Task: estimate the DFT-HSE06 result for Ti₈V₄Pd₃Au in Cm (remark: doubtful: it includes the strain energy of another functional's geometry).
Answer: enthalpy of mixing ΔH_mix from the Ama2 end members Ti₂VAu and Ti₂VPd -3.892 meV atom⁻¹

Q: What does SevenNet-0 (machine-learned potential) give for neutral Rh on the Ni site in YRhNiB₂C in I4̄m2 (30-atom cell, chemical potentials of the pure elements)?
A: The defect formation enthalpy ΔHf is -0.31 eV.

Task: estimate the DFT-PBEsol result for a Sn atom occupying an Al lattice site in Mg₃ZnAl₃ in P6₃/m (1 out of 12) (remark: doubtful).
Answer: ΔE_sub 0.14 eV

Task: estimate the HSEsol result for the (100) surface plane of AgCuHgSiS₄ in I4̄ (5.5 Å thick film).
Answer: calculated energy gap 2.04 eV

Q: What does r²SCAN+D3(BJ)-ATM give for a two-dimensional (2D) nanosheet of Mo₂S₃Te in C2/m (3-layer) (remark: doubtful)?
A: The electron affinity (EA) is 3.77 eV.

Task: estimate the mBEEF result for CrFe4Al6 in Immm.
Answer: calculated energy gap 0.00 eV

Task: estimate the TM result for the (110) surface plane of Y₂SbTe in P4/mmm (18.3 Å thick film) (remark: doubtful: it includes the strain energy of another functional's geometry).
Answer: E_surf 0.60 J m-2

Task: estimate the SevenNet-l3i5 (machine-learned potential) result for the (110) surface plane of ZrRhZnIn in F4̄3m (9.1 Å thick film).
Answer: E_surf 0.72 J m-2

Q: What does DFT-PBEsol give for a neutral Ba self-interstitial in BaInTeO₆ in P312 (27-atom cell, chemical potentials of the pure elements)?
A: The defect formation enthalpy ΔHf is -6.83 eV.

Task: estimate the GW (G0W0 from r²SCAN) result for WMo₃S₆Te₂ in Pm.
Answer: calculated largest spacing between adjacent energy levels near the Fermi level 1.239 eV and calculated energy separation between the highest filled and lowest empty states 1.239 eV

Q: What does DFT-PBEsol give for the (100) surface plane of perovskite gadolinium chromite (11.0 Å thick film) (remark: not the ground state)?
A: The mean nearest-neighbor separation is 1.995 Å, the distance between the top and bottom atomic planes of the slab is 10.07 Å and the smallest interatomic separation is 1.865 Å.

Q: What does DFT-PBEsol give for the (010) surface of Co6Ga5Al in Cmmm (12.0 Å film)?
A: The calculated energy gap is 0.00 eV.

Q: What does WC give for a Cu atom occupying an Au lattice site in Ca₂Pd₃AuSi₄ in P4̄m2 (1 out of 4)?
A: The D(E) averaged from about 0.4 eV below to about 0.4 eV above EF is 0.467 states/eV per atom.

Q: What does DFT-HSE06 give for the (110) surface plane of Rh₅CoAl₄ in P4/mmm (8.3 Å thick film) (remark: doubtful: it includes the strain energy of another functional's geometry)?
A: The E_surf is 2.07 J m-2.

Q: What does DFT-r2SCAN give for La substituting for Sr in SrPt2Si in P3212 (1 in 9)?
A: The ΔE_sub is -0.60 eV.

Q: What does DFT-r2SCAN give for CaAu₃Sn₃ in P2₁/m?
A: The D(E) averaged from about 0.4 eV below to about 0.4 eV above EF is 0.377 states/eV per atom.

Q: What does DFT-PBEsol give for a neutral Si vacancy (next to 3 Ge and 1 Si) in Si₂GeSn in P3̄m1 (32-atom cell, chemical potentials of the pure elements)?
A: The defect formation enthalpy ΔHf is 2.33 eV.

Task: estimate the PET-OMat-S (machine-learned potential) result for the (110) surface plane of Ti₃Cu in P4/mmm (6.1 Å thick film).
Answer: E_surf 1.70 J m-2

Q: What does DFT (LDA) give for a two-dimensional (2D) nanosheet of hafnium ditelluride in R3̄m (1-layer slab)?
A: The D(E) averaged from about 0.2 eV below to about 0.2 eV above EF is 0.284 states/eV per atom.

Task: estimate the r²SCAN+D3(BJ) result for a two-dimensional (2D) nanosheet of Nb₂W₂O₁₁ in R3̄m (1-layer slab).
Answer: formation enthalpy -2.46 eV atom⁻¹

Q: What does PET-OMat-S (machine-learned potential) give for a neutral Ag vacancy in Ca4AuAgN2 in Pm (32-atom cell, from the pure elements)?
A: The defect formation enthalpy ΔHf is 0.25 eV.

Q: What does DFT (LDA) give for the (111) surface plane of Sc₆In₂N in Fm3̄m (10.3 Å thick film)?
A: The workfunction is 4.03 eV.

Task: estimate the DFT-r2SCAN result for Ag substituting for Ru (site 1 of 3) in Ru2Ge3 in P-4c2 (12.5% Ag).
Answer: calculated energy separation between the highest filled and lowest empty states 0.000 eV

Task: estimate the DFT-PBEsol result for the (100) surface of ZrNi2Si2 in I4/mmm (11.2 Å film).
Answer: workfunction 4.66 eV